Calculated properties

[harmonic transition-state theory on optB88-vdW//rev-vdW-DF2] cyclo[CH(O)CHCH2CHCHCH]* + O* → cyclo[CCH(O)CHCHCHCH2]* + OH* on Rh(211) (remark: the same calculation in rev-vdW-DF2 missed its lab check on barriers): log10(k_f/s⁻¹) at 200 °C, per site at unit coverages = 2.6, log10(k_f/s⁻¹) at 300 °C, per site at unit coverages = 4.5, log10(k_f/s⁻¹) at 400 °C, per site at unit coverages = 5.7, log10 of the site-normalized backward rate constant in s⁻¹ at unit coverages, 300 °C = 1.7
[PW6B95-D3(BJ)//ωB97X-D3(BJ)] the reactant complex of the gas-phase reaction Hf(CH3O)(MeCp)2(CH3) + Si(OH)(NH2)3 → Hf(OSi(NH2)3)(CH3O)(MeCp)2 + CH4, singlet; second reactant: a molecular model of a silanol on nitride; surface modeled: silicon nitride (remark: not checked against measurements): enthalpy at 298 K with respect to the infinitely separated reactants = -39.8 kJ mol⁻¹
[LAK on r2SCAN geometries] amorphous oxide with a metal composition of In:Ga:Zn = 1:3:6, Zn atom (bonded to 4 O; 2.40 Å from the defect) at interstitial H (charge -1; as a hydroxyl; nearest metals Zn at 2.4 Å, Zn at 2.5 Å, Ga at 2.8 Å, Ga at 2.9 Å and Zn at 2.9 Å) (remark: such values missed their lab check; a learned potential made the glass; it may ionize in a larger cell; metals trap two of the electrons, and in HSE06 such forms are almost never as stable as charge +1): ⁶⁷Zn C_Q = -18.0 MHz
[TASK on r2SCAN geometries] Zr-doped β-Ga2O3 (C2/m, 4.17% of Ga sites substituted, 1.6×10²¹ cm⁻³), neutral dopant in a periodic supercell, site coordinated by 6 O, undoped r2SCAN lattice parameters, C_s site symmetry, without SOC (remark: not checked against measurements): rigid-band E_F − E_CBM of the pure host at equal electron concentration = 1.279 eV, rigid-band density of states at the Fermi level of the undoped host at the same electron concentration = 2.4e+21 per eV per cm³